GGA-PBEsol gives ordered In1.5Al0.5O3 (space group R3, #146) (-3.6% equibiaxial strain in (0001)) (remark: without LO-TO splitting) a highest zone-center phonon of 673 cm-1.

rigid-ion Morse (force field) gives TiSiO4 (space group I-4, #82) (+0.5% equibiaxial strain in (110)) an energy relative to the unstrained cell of 0.277 meV/atom and a mean in-plane stress, positive in tension of 0.442 GPa.

HSE06@PBE predicts that Zn3In2Si3N8 (space group Pm) (-1.5% uniaxial strain along [100]) has a computed smallest direct gap of 2.034 eV.

vdW-DF-cx predicts that Li2PbSn intermetallic (space group P4/mmm, #123) (uniaxial strain ∥ [110]: +3%) (remark: doubtful) has an energy relative to the unstrained cell of 2.802 meV/atom.

GGA-PBE gives Ir5Sn7 (space group I4mm) (-4.5% biaxial strain in the (001) plane) a computed band gap of 0.00 eV.

GGA-PBE gives ordered Sn0.5Ge0.5C7 (space group P-4m2, #115) (remark: without LO-TO splitting) a highest zone-center phonon of 1186 cm-1.

GGA-PBEsol predicts that Ta3Al3C5 (tantalum aluminum carbide) (space group P63/mmc, #194) (uniaxial strain ∥ [1-100]: +1%) has a volume of 11.1 Å³/atom.

DFT-LDA gives Cs3Bi intermetallic (space group Fm-3m, #225) (at 2 GPa) a Poisson's ratio (Hill average) of 0.337.